First-principles data

rocksalt ThAs by PBEsol+SOC => unscreened plasma energy ħω_pl 5.3 eV, rms electron speed at EF 0.63 ×10⁶ m/s, N_↑(EF) + N_↓(EF) 0.71 per eV per atom, λ 0.31, transport e-ph coupling strength (λtr) 0.37, phonon energy at 50% of the integrated transport EPC strength λtr 12 meV
AuHf2 in I4/mmm by PBEsol+SOC => unscreened plasma energy ħω_pl 3.7 eV, rms electron speed at EF 0.50 ×10⁶ m/s, ω_log 6.6 meV, ħω̄_2 8.8 meV, product λ⟨ω²⟩ of electron-phonon coupling strength and mean-square phonon energy 29 meV², phonon energy ħω where cumulative λ(ω) reaches λ/2 5.7 meV
PdAs2 in Pa-3 by r²SCAN => unscreened plasma energy ħω_pl 2.0 eV, rms electron speed at EF 0.43 ×10⁶ m/s, ω_log 17 meV, ħω̄_2 21 meV, product λ⟨ω²⟩ of electron-phonon coupling strength and mean-square phonon energy 44 meV², phonon energy ħω where cumulative λ(ω) reaches λ/2 20 meV
ordered Mg2IrGe0.5Si0.5 in P-6m2 by PBEsol+SOC => plasma energy ħω_p along a 5.8 eV, c-axis plasma frequency 1.2 eV